DFT results

When Ca on Zn's site in zinc-blende ZnS in F-43m is calculated with DFT-r2SCAN, the Bader charge of the Ca atom (defect charge 0) is 1.48 e.